{"formula": "rhombohedral Zn7S6Se", "sg": "R3m", "xc": "DFT-LDA", "average electron effective mass [m_0]": 0.15}
{"formula": "TaNb2VO10", "sg": "Pm", "case": "at 4.5 GPa", "xc": "r2SCAN meta-GGA", "remark": "doubtful", "average electron effective mass [m_0]": 1.35}
{"formula": "monoclinic CuGaW2O8", "sg": "P2", "xc": "mBJ", "remark": "doubtful", "average electron effective mass [m_0]": 2.26}
{"formula": "monoclinic LaScTa2O8", "sg": "P2", "xc": "rSCAN", "average electron effective mass [m_0]": 2.36}
{"formula": "LuGa2AlO6", "sg": "R3", "xc": "WC", "average electron effective mass [m_0]": 0.31}
{"formula": "orthorhombic Ba2CaTi3O9", "sg": "Amm2", "case": "-0.75% biaxial strain in the (001) plane", "xc": "DFT (PBEsol)", "average electron effective mass [m_0]": 0.75}
{"formula": "ScIn3O6", "sg": "R3", "case": "-2% uniaxial strain along [11-20]", "xc": "DFT-LDA", "average electron effective mass [m_0]": 0.28}
{"formula": "rhombohedral ordered AgTa0.5Nb0.5O3", "sg": "R3", "case": "+4.5% biaxial strain in the (0001) plane", "xc": "DFT (PBE)", "average electron effective mass [m_0]": 0.66}
{"formula": "Ga3Se2S", "case": "isolated sheet", "xc": "DFT (PBEsol)", "average electron effective mass [m_0]": 0.18}
{"formula": "monoclinic Ba2Sb2O5", "sg": "P2_1/c", "xc": "WC", "average electron effective mass [m_0]": 0.54}
{"formula": "orthorhombic Ga2AlAs3", "sg": "C222_1", "xc": "PBE+D3(BJ)", "average electron effective mass [m_0]": 0.05}
{"formula": "Al5InWO12", "sg": "P1", "case": "+1% biaxial strain in the (001) plane", "xc": "DFT (PBE)", "average electron effective mass [m_0]": 2.98}
{"formula": "ilmenite zinc tin trioxide", "xc": "DFT (PBE)", "average electron effective mass [m_0]": 0.18}
{"formula": "monoclinic ordered Ge0.5Si2.5N4", "sg": "Pm", "xc": "GLLB-SC", "average electron effective mass [m_0]": 0.43}
{"formula": "HfTi3O8", "sg": "P2", "case": "+3% biaxial strain in the (001) plane", "xc": "r2SCAN meta-GGA", "remark": "doubtful", "average electron effective mass [m_0]": 3.05}
{"formula": "monoclinic ordered Si0.5Ge2.5N4", "sg": "Pm", "case": "+0.8% biaxial strain in the (001) plane", "xc": "r2SCAN meta-GGA", "average electron effective mass [m_0]": 0.29}
{"formula": "Sr2ZrPbO6", "sg": "C2/m", "case": "on the lattice of Sr2ZrSnO6", "xc": "DFT (PBE)", "average electron effective mass [m_0]": 0.39}
{"formula": "rhombohedral PbZnS2", "sg": "R-3m", "xc": "r2SCAN+rVV10", "remark": "doubtful: the gap is so narrow that the bands may be inverted", "average electron effective mass [m_0]": 0.22}
{"formula": "tetragonal ordered AlAs0.25Sb0.75", "sg": "P-4m2", "case": "on the lattice of Ga4AsSb3", "xc": "DFT (PBE)", "average electron effective mass [m_0]": 0.12}
{"formula": "InGaAl2N4", "sg": "P3m1", "case": "+0.5% uniaxial strain along [1-100]", "xc": "DFT (PBEsol)", "average electron effective mass [m_0]": 0.20}
{"formula": "trigonal InAl2Sb2As", "sg": "P3m1", "case": "at 6 GPa", "xc": "r2SCAN meta-GGA", "average electron effective mass [m_0]": 0.11}
{"formula": "In2Ga2SSe3", "sg": "P3m1", "xc": "PBE+D3(BJ)", "average electron effective mass [m_0]": 0.11}
{"formula": "monoclinic CSi2N4", "sg": "P2_1/m", "xc": "DFT (PBE)", "remark": "doubtful", "average electron effective mass [m_0]": 0.71}
{"formula": "rhombohedral SrCdF4", "sg": "R-3m", "xc": "DFT (PBEsol)", "average electron effective mass [m_0]": 0.53}